formula  system  theory  remark  result
bare m-HfO₂(-111) surface  C atom (bonded to 2 F and 2 C; one of 4 alike) of intact adsorbed octafluorocyclobutane, coverage 0.76 per nm²  r2SCAN+rVV10  -  minimum C–F bond length 1.33 Å; d_max(C–F) 1.34 Å; carbon–carbon bond length 1.57 Å; perpendicular height above the outermost heavy atom of the adsorbate-free substrate 3.5 Å
bare CoSi2(111), ending in a Si-Co-Si trilayer  C atom (bonded to 3 F and C; 2.9 Å above the adsorbate-free surface's top heavy atom) of intact adsorbed hexafluoroacetylacetone (enol), coverage 0.91 per nm²  r2SCAN+rVV10  -  minimum C–F bond length 1.34 Å; d_max(C–F) 1.35 Å; carbon–carbon bond length 1.52 Å
bare Mo(110)  C atom (bonded to 2 F and C, and to 2 Mo of the surface) of intact adsorbed hexafluorobutadiene, coverage 0.89 per nm²  r2SCAN+rVV10  at best metastable, as a reacted form is lower  minimum C–F bond length 1.39 Å; d_max(C–F) 1.45 Å; carbon–carbon bond length 1.43 Å; minimum adsorbate–substrate bond length d(C–Mo) 2.16 Å; max. C-Mo bond length (adsorbate-substrate) 2.69 Å; perpendicular height above the outermost heavy atom of the adsorbate-free substrate 2.0 Å
non-crystalline InGaZnO₄ carrying 6.9 OH per nm² of surface  C atom (bonded to 3 F and C; one of 2 alike) of intact adsorbed hexafluoroacetylacetone (enol), coverage 0.86 per nm²  r2SCAN+rVV10  one small patch, and a learned potential made the glass; the surface is metastable, as it has a lower form; at best metastable, as a reacted form is lower; a bond of the surface opens  minimum C–F bond length 1.33 Å; d_max(C–F) 1.36 Å; carbon–carbon bond length 1.54 Å; perpendicular height above the outermost heavy atom of the adsorbate-free substrate 1.7 Å
hydroxylated α-Al₂O₃ (0001) facet with bridge-bonded OH at a surface concentration of 15.3/nm²  C atom (bonded to 3 F and C) of intact adsorbed CF3COOH, coverage 0.73 per nm²  r2SCAN+rVV10  partly dissociated, with a bond stretched by over 18%  minimum C–F bond length 1.33 Å; d_max(C–F) 1.35 Å; carbon–carbon bond length 1.55 Å; perpendicular height above the outermost heavy atom of the adsorbate-free substrate 4.4 Å
bare Si(100) p(2×2) surface with tilted dimers  C atom (bonded to 2 F and C, and to Si of the surface; one of 2 alike) of intact adsorbed hexafluorobutadiene, coverage 0.85 per nm²  r2SCAN+rVV10  -  minimum C–F bond length 1.36 Å; d_max(C–F) 1.39 Å; carbon–carbon bond length 1.57 Å; C–Si bond length to the surface 1.97 Å; perpendicular height above the outermost heavy atom of the adsorbate-free substrate 1.3 Å
bare Rh(111) surface  C atom (bonded to 3 F and C) of intact adsorbed CF3COOH, coverage 1.01 per nm²  r2SCAN+rVV10  -  minimum C–F bond length 1.34 Å; d_max(C–F) 1.35 Å; carbon–carbon bond length 1.54 Å; perpendicular height above the outermost heavy atom of the adsorbate-free substrate 3.1 Å
bare anatase TiO2(101)  C atom (in C5HF6O2; bonded to 3 F and C; one of 2 alike) of reacted hexafluoroacetylacetone (enol) (split into C5HF6O2 (on Ti) and H (on O)), coverage 0.86 per nm²  r2SCAN+rVV10  other products may be lower  minimum C–F bond length 1.33 Å; d_max(C–F) 1.35 Å; carbon–carbon bond length 1.55 Å; perpendicular height above the outermost heavy atom of the adsorbate-free substrate 3.1 Å
non-crystalline SiO₂ carrying 4.1 OH per nm² of surface  C atom (in CF2; bonded to 2 F, and to O and Si of the surface) of reacted CF2 (inserted into a surface Si-O bond), coverage 0.69 per nm²  r2SCAN+rVV10  one small patch, and a learned potential made the glass; the surface is metastable, as it has a lower form; other products may be lower  minimum C–F bond length 1.36 Å; d_max(C–F) 1.37 Å; C–O bond length to the surface 1.38 Å; C–Si bond length to the surface 1.94 Å; perpendicular height above the outermost heavy atom of the adsorbate-free substrate -0.1 Å
clean NiSi(010) (Pnma setting, b the shortest axis)  C atom (bonded to 2 F, and to 2 Si of the surface) of intact adsorbed CF2, coverage 0.89 per nm²  r2SCAN+rVV10  the thin slab distorts; the surface is metastable, as it has a lower form; at best metastable, as a reacted form is lower; a bond of the surface opens  minimum C–F bond length 1.35 Å; d_max(C–F) 1.41 Å; minimum adsorbate–substrate bond length d(C–Si) 1.99 Å; max. C-Si bond length (adsorbate-substrate) 2.00 Å; perpendicular height above the outermost heavy atom of the adsorbate-free substrate 1.3 Å
amorphous Si2N2O with 1.7 NH2, 3.4 OH and 3.4 NH per nm²  C atom (in C5HF6O2, which has no bond to the surface; bonded to 3 F and C; one of 2 alike) of reacted hexafluoroacetylacetone (enol) (split into C5HF6O2 (with no bond to the surface) and H (on N)), coverage 0.85 per nm²  r2SCAN+rVV10  one small patch, and a learned potential made the glass; the surface is metastable, as it has a lower form; other products may be lower  minimum C–F bond length 1.34 Å; d_max(C–F) 1.35 Å; carbon–carbon bond length 1.54 Å; perpendicular height above the outermost heavy atom of the adsorbate-free substrate 2.0 Å